Simulation summary

| Formula | Space group | Case | Theory | Remark | Result |
|---|---|---|---|---|---|
| W2Mo | I4/mmm | (001) surface, 4.7 Å film | r²SCAN | - | WF 4.06 eV |
| AlIn | P4/mmm | - | DFT-LDA | doubtful | average DOS within approximately ±0.4 eV of the Fermi level 0.420 states/eV per atom |
| In₅P₃AsSb (112̄0) | R3m | t_film = 4.3 Å | PET-MAD-S 1.6 (machine-learned potential) | - | surface energy σ 0.50 J m⁻² |
| In₂SbAs (100) | P4̄m2 | t_film = 15.9 Å | GGA-PBE | - | average nearest-neighbor distance ⟨dNN⟩ 2.745 Å; vertical distance between the film's topmost and bottommost nuclei 14.46 Å; minimum nearest-neighbour distance 2.649 Å |
| TiTaO₄ | Cmmm | - | GGA-PBE | doubtful | average DOS within approximately ±0.4 eV of the Fermi level 0.469 states/eV per atom; spin polarization P close to the Fermi level 40.14 % |
| Ga₃AlAs₄ (010) | Cm | t_film = 10.2 Å | AM05 | - | electron affinity χ 4.02 eV |
| GaAl | Aem2 | - | r²SCAN+D3(BJ) | - | average DOS within approximately ±0.2 eV of the Fermi level 0.146 states/eV per atom |
| Mo₃Si | Fm3̄m | Al replacing Si (AlSi), 1/8 substitution | r²SCAN | - | average DOS within approximately ±0.4 eV of the Fermi level 0.694 states/eV per atom |
| MgLuIn₃Ga₃ | P4̄m2 | neutral Mg antisite on the Ga site (MgGa) (next to 2 Ga, 6 In, 2 Lu and 2 Mg), relative to the pure elements, supercell of 32 atoms | PBE+D4 | doubtful: it includes the strain energy of another functional's geometry | formation enthalpy 0.04 eV |
| zinc-blende SnC (110) | - | 3.6 Å thick hydrogen-passivated film | PBE+D3 | - | ionisation energy 4.99 eV |
| Na₂CdSnS₄ (001) | I4̄2m | t_film = 16.4 Å | GGA-PBEsol | - | calculated direct gap Eg,dir 0.602 eV |
| Al₂NP (100) | P4̄m2 | t_film = 16.0 Å | GGA-PBEsol | - | ionisation energy 4.82 eV |
| ZrO₂ | P4₂/nmc | N replacing O (NO), 1/16 substitution | RPBE | doubtful: it includes the strain energy of another functional's geometry | energy of substitution 5.14 eV |
| Na2Ag3Cl5 | C2/m | - | GGA-PBEsol | - | atomic volume 20.8 Å³/atom |
| Mg₂Br₃I | P3m1 | Cu replacing Mg (CuMg) (next to 6 Br), 1/8 substitution | PBE+D3 | doubtful: the moment doesn't fit the electron count, so bands are partly filled on this k-mesh | total spin moment per cell 0.774 μB; maximum local spin moment 0.357 μB |
| Mn₂Fe₃Pt₃Ni₄ | Pm | - | DFT-LDA | doubtful: it includes the strain energy of another functional's geometry | mixing enthalpy with respect to Pm Fe₅Pt₃Ni₄ and Pm Mn₅Pt₃Ni₄ 15.19 meV atom⁻¹ |